DFT results

hybrid DFT (HSE06) predicts that trigonal Nb2SrBa3O9 (P-3m1) has a lattice constant a of 5.933 angstrom and a unit-cell edge length c of 7.690 angstrom. DFT (LDA) predicts that Al substituting for Pt in PtAg3 (Pm-3m) (1 in 8) has a near-Fermi-level density of states (DOS, window half-width ≈ 0.4 eV) of 0.280 states/eV per atom. MS0 predicts that a neutral calcium vacancy in monoclinic MoCaSiO5 (C2/c) (32 atoms per supercell) (remark: doubtful) has a net spin magnetization integrated over the cell of 6 μB. r²SCAN+D3(BJ)+SOC predicts that a (110)-oriented surface of monoclinic SrAsH (P21/m) (film 12.6 angstroms in thickness) has a valence band maximum below the vacuum level of 3.73 eV. r²SCAN+rVV10 gives Mg2Pb5Se7 (P-1) a theoretical largest spacing between adjacent energy levels near the Fermi level of 0.813 eV and a theoretical occupied-unoccupied gap of 0.813 eV. hybrid DFT (HSE06) predicts that the (10-10) surface of La2Sc (R32) (7.1 Å film) has a vacuum work function of 2.82 eV. PET-OMat-S (machine-learned potential) predicts that gallium on the indium site (site 3 of 3) in orthorhombic In3N2P (Cmc21) (1 out of 12) has a substitution energy of -0.39 eV. MACE-MPA-0 (machine-learned potential) predicts that a (001)-oriented surface of monoclinic Ru2O5 (C2/m) (film 9.7 angstroms in thickness) has a surface energy γ of 0.20 J/m^2. r²SCAN+rVV10 gives a neutral F vacancy in AgNiSO4F (P-1) (32-atom cell) a net spin magnetization integrated over the cell of 1 μB and a largest on-site spin moment of 1.720 μB. PBEsol+SOC predicts that hexagonal MnHf6AsP (P-6) has a near-Fermi-level density of states (DOS, window half-width ≈ 0.4 eV) of 0.803 states/eV per atom, a largest on-site spin moment of 0.740 μB and a magnitude of the largest atomic orbital magnetic moment of 0.023 μB. DFT-PBEsol gives monoclinic W6Mo2Nb2Ta (Cm) a volume of 16.0 A^3/atom. DFT (r2SCAN) gives antimony on the sulfur site in tetragonal Ag3CrS4 (I-42m) (1 out of 16) (remark: doubtful: it includes the strain energy of another functional's geometry) a substitution energy of 1.44 eV. DFT-PBEsol gives a thin film exposing the (11-20) face of Zn2MgSrGe2 (roughly 9 angstroms thick, using the ordered phase's crystallographic axes, outermost zinc atoms replaced by indium) a vacuum work function of 3.92 eV. MS-B86bl gives tin on the phosphorus site (3-fold site) in monoclinic BaP3 (C2/m) (1 out of 24) (remark: doubtful: it includes the strain energy of another functional's geometry) a substitution energy of 1.29 eV. DFT (LDA) predicts that a (11-20)-oriented surface of hexagonal Ni2Y2Te (P-6m2) (film 4.0 angstroms in thickness) has a vacuum work function of 4.06 eV. DFT (r2SCAN) gives the (11-20) surface of Pd2NiAu (R-3m) (6.9 Å film) a near-Fermi-level density of states (DOS, window half-width ≈ 0.2 eV) of 0.657 states/eV per atom, a near-EF spin polarization of -41.05 % and a largest on-site spin moment of 1.176 μB. hybrid DFT (HSE06) gives a neutral Br vacancy (site 1 of 2) in Na2AgSbBr6 (R3) (40-atom cell, from the pure elements) (remark: doubtful: it includes the strain energy of another functional's geometry) a formation energy of 2.28 eV. DFT (r2SCAN) predicts that neutral interstitial vanadium in trigonal VCaRbCl6 (P312) (27-site supercell, all Δμ = 0 relative to the elemental phases) (remark: doubtful: the run may have ended in a false, metastable or unconverged electronic or spin state) has a formation energy of -2.51 eV. BEEF-vdW predicts that a (110)-oriented surface of tetragonal CeSi2 (cerium disilicide) (I41/amd) (film 8.6 angstroms in thickness) has a vacuum work function of 3.91 eV. MS-PBEl predicts that Zr6FeSb2 (P31m) has a near-Fermi-level density of states (DOS, window half-width ≈ 0.4 eV) of 0.958 states/eV per atom. r²SCAN+rVV10 predicts that aluminum on the silicon site in hexagonal Cu3SrSi2 (P63/mmc) (1 out of 12) (remark: doubtful: it includes the strain energy of another functional's geometry) has a substitution energy of 0.04 eV. rev-vdW-DF2 predicts that a (110)-oriented surface of tetragonal Pt2TaMg (P4/mmm) (film 6.1 angstroms in thickness) has a theoretical band gap of 0.00 eV. HSEsol predicts that orthorhombic GaIn2As3 (C2221) has a theoretical band gap of 0.54 eV. DFT (LDA) predicts that a (10-10)-oriented surface of hexagonal AlZn2Y3Mg3 (P-62m) (film 6.6 angstroms in thickness) has a vacuum work function of 3.36 eV. HSE06+D3(BJ) predicts that a neutral sulfur vacancy (site 6 of 10) in rhombohedral MoW4S10 (R3m) (45 atoms per supercell) has a theoretical occupied-unoccupied gap of 0.561 eV. hybrid DFT (HSE06) predicts that the (10-10) surface of RbVBr3 (P63/mmc) (19.0 Å film) has a valence band maximum below the vacuum level of 4.67 eV. DFT-PBEsol gives a (100)-oriented surface of triclinic LiCl2 (P-1) (film 17.5 angstroms in thickness) a conduction band minimum below the vacuum level of 4.33 eV. HSE12s predicts that a (001)-oriented surface of tetragonal NbZr4C4 (I4/m) (film 7.0 angstroms in thickness) has a near-Fermi-level density of states (DOS, window half-width ≈ 0.2 eV) of 0.344 states/eV per atom. hybrid DFT (HSE06) gives neptunium on the uranium site in α-UH2O4 (1 out of 8) (remark: doubtful) a theoretical largest spacing between adjacent energy levels near the Fermi level of 3.427 eV. r²SCAN+SOC predicts that a (10-10)-oriented surface of hexagonal InAu (P63/mmc) (film 7.4 angstroms in thickness) (remark: doubtful) has a near-Fermi-level density of states (DOS, window half-width ≈ 0.2 eV) of 0.443 states/eV per atom. DFT-PBEsol predicts that a (10-10)-oriented surface of C14 Laves phase V2Ta (film 4.4 angstroms in thickness) has a vacuum work function of 4.26 eV. DFT (r2SCAN) gives a neutral scandium vacancy (site 1 of 5) in monoclinic AlSc7N8 (P2/m) (32 atoms per supercell) (remark: doubtful: the moment doesn't fit the electron count, so bands are partly filled on this k-mesh) a net spin magnetization integrated over the cell of 1.342 μB and a largest on-site spin moment of 0.290 μB.